{"formula": "Ti2CGa MAX phase", "xc": "GGA-PBE", "volume [Å³/atom]": 14}
{"formula": "CSi7", "sg": "R3m", "xc": "MACE-MPA-0 (machine-learned potential)", "volume [Å³/atom]": 18}